Formula, System, Functional, Remark, Result
the aqueous equilibrium [Ag(H2O)5]⁺ + I⁻ ⇌ [AgI(H2O)] + 4 H2O, -, LC-ωPBE-D3(BJ)/SMD//B3LYP-D4 with no outer waters, the same calculation in ωB97M-V/SMD missed its lab check; the method's mean absolute error on like measurements is 8.8 log units; a structure keeps a stray imaginary mode, log₁₀ K_bind (25 °C) 15.4
binding of Cl⁻ to [FeCl₃(H₂O)₃] in water to give [FeCl₄]⁻ and 3 H₂O, -, r2SCAN-D4/SMD//B3LYP-D4 with no outer waters, the same calculation in ωB97M-V/SMD missed its lab check; the method's mean absolute error on like measurements is 8.8 log units, log₁₀ K_bind (25 °C) 13.1
aqueous complex formation ([Cu(H₂O)₆]^2+ + C₇H₄O₃^2- = [Cu(C₇H₄O₃)(H₂O)₄] + 2 H₂O), "ligand, in any protonation state: salicylate", ωB97M-V/SMD//B3LYP-D4 with 12 explicit outer waters, this method missed its lab check; the method's mean absolute error on like measurements is 1.8 log units, log₁₀ K_bind (25 °C) 13.8; standard reaction free energy ΔG° at 25 °C -79.0 kJ/mol
aqueous complexation reaction [CdCl(H₂O)₅]⁺ + Cl⁻ = [CdCl₂(H₂O)₄]⁰ + H₂O, -, LC-ωPBE-D3(BJ)/SMD//B3LYP-D4 with no outer waters, the same calculation in ωB97M-V/SMD missed its lab check; the method's mean absolute error on like measurements is 8.8 log units, log₁₀ K_bind (25 °C) 8.4
formation of [Ni(CH₄N₂O)(H₂O)₅]²⁺ from [Ni(H₂O)₆]²⁺ and CH₄N₂O in aqueous solution with release of H₂O, "ligand, in any protonation state: urea", ωB97M-V/SMD//B3LYP-D4 with no outer waters, this method missed its lab check; the method's mean absolute error on like measurements is 8.1 log units, log₁₀ K_bind (25 °C) 1.5; standard reaction free energy ΔG° at 25 °C -8.3 kJ/mol
uptake of dissolved CH₄N₂S by the aqueous [Cu(H₂O)₄]⁺ cation to form [Cu(CH₄N₂S)(H₂O)₃]⁺ with loss of one H₂O, "ligand, in any protonation state: thiourea", DLPNO-CCSD(T)/CBS//B3LYP-D4 plus ωB97M-V/SMD solvation with no outer waters, the same calculation in ωB97M-V/SMD missed its lab check; the method's mean absolute error on like measurements is 9.5 log units, log₁₀ K_bind (25 °C) 8.2
reaction [Ga(H₂O)₆]³⁺ + NH₂OH ⇌ [Ga(NH₂OH)(H₂O)₅]³⁺ + H₂O in aqueous solution, "ligand, in any protonation state: hydroxylamine", ωB97M-V/SMD//B3LYP-D4 with 12 explicit outer waters, this method missed its lab check; the method's mean absolute error on like measurements is 1.8 log units, log₁₀ K_bind (25 °C) 2.8; standard reaction free energy ΔG° at 25 °C -16.0 kJ/mol
reaction [Fe(NH₂OH)(H₂O)₅]³⁺ + NH₂OH ⇌ [Fe(NH₂OH)₂(H₂O)₄]³⁺ + H₂O in aqueous solution, "ligand, in any protonation state: hydroxylamine", ωB97M-V/SMD//B3LYP-D4 with no outer waters, this method missed its lab check; the method's mean absolute error on like measurements is 8.1 log units, log₁₀ K_bind (25 °C) 6.1; standard reaction free energy ΔG° at 25 °C -34.9 kJ/mol
the aqueous equilibrium [Bi(H2O)8]³⁺ + HPO4²⁻ ⇌ [Bi(H2PO4)(OH)(H2O)4]⁺ + 3 H2O, "ligand, in any protonation state: phosphate", DLPNO-CCSD(T)/CBS//B3LYP-D4 plus ωB97M-V/SMD solvation with no outer waters, the same calculation in ωB97M-V/SMD missed its lab check; the method's mean absolute error on like measurements is 9.5 log units, log₁₀ K_bind (25 °C) 25.7
aqueous complexation reaction [ZrF₃(H₂O)₅]⁺ + F⁻ = [ZrF₄(H₂O)₄]⁰ + H₂O, -, ωB97M-V/SMD//B3LYP-D4 with no outer waters, this method missed its lab check; the method's mean absolute error on like measurements is 8.1 log units, log₁₀ K_bind (25 °C) 21.8; standard reaction free energy ΔG° at 25 °C -124.6 kJ/mol
formation of [Ni(H₂PO₄)₂(H₂O)₄] from [Ni(H₂PO₄)(H₂O)₅]⁺ and H₂PO₄⁻ in aqueous solution with loss of H₂O, "ligand, in any protonation state: phosphate", ωB97M-V/SMD//B3LYP-D4 with 12 explicit outer waters, this method missed its lab check; the method's mean absolute error on like measurements is 1.8 log units, log₁₀ K_bind (25 °C) -0.1; standard reaction free energy ΔG° at 25 °C 0.6 kJ/mol
aqueous equilibrium [In(H2O)6]³⁺ + C10H12N2O8⁴⁻ ⇌ [In(C10H12N2O8)(H2O)2]⁻ + 4 H2O, "ligand, in any protonation state: ethylenediaminetetraacetate", r2SCAN-D4/SMD//B3LYP-D4 with 12 explicit outer waters, the same calculation in ωB97M-V/SMD missed its lab check; the method's mean absolute error on like measurements is 1.9 log units, log₁₀ K_bind (25 °C) 41.1